gas-phase protolysis Pt(CH3)CpCl2 + HCl → PtCpCl3 + CH4; ωB97X-D3(BJ); Pt–C interatomic distance for the bond that reacts in the first reactant 2.05 angstrom; Mayer bond order (MBO) of the reactive Pt–C bond in the first reactant 0.89; Pt partial charge in the first reactant (Hirshfeld scheme) 0.51 e; internuclear distance of the reacting H–Cl bond in the second reactant 1.28 angstrom; Mayer bond order of the reacting H-Cl bond in the second reactant 0.99
transition state of the gas-phase protolysis PtH(MeCp)(CH3)2 + H2 → PtH2(MeCp)(CH3) + CH4, singlet path; ωB97X-D3(BJ); d(Pt–C) of the breaking bond 2.24 angstrom; MBO of the breaking Pt–C bond 0.60; length of the breaking H–H bond 1.03 angstrom; Mayer BO (H-H, breaking) 0.38; r(Pt–H) for the bond being formed 1.69 angstrom; Mayer bond order of the forming Pt-H bond 0.49
the transition state of the gas-phase ligand exchange Pt(CH2CHCH2)2 + GeH4 → PtH(CH2CHCH2) + GeH3CH2CHCH2, singlet path, step 2 of 2; ωB97X-D3(BJ); Pt-C internuclear distance for the bond broken in going from reactants to products 2.21 angstrom; Mayer bond order (MBO) of the Pt–C bond cleaved during the reaction 1.00; Ge-H internuclear distance for the bond broken in going from reactants to products 2.99 angstrom; Mayer bond order (MBO) of the Ge–H bond cleaved during the reaction 0.03; platinum–hydrogen distance for the bond that the reaction forms 1.60 angstrom; Mayer bond order of the new Pt–H bond made by the reaction 0.85